Simulation summary

Compound & Space group & Case & Theory & κL along a in a single 100 nm grain [W m⁻¹ K⁻¹] & Phonon thermal conductivity in the b direction inside one 100 nm grain [W m⁻¹ K⁻¹] & c-axis κph within one 100 nm crystallite [W m⁻¹ K⁻¹] \\
\hline
orthorhombic Ca1 O4 Ru1 & Pbcn, No. 60 & 600 K & r2SCAN meta-GGA & 1.3 & 1.2 & 1.9 \\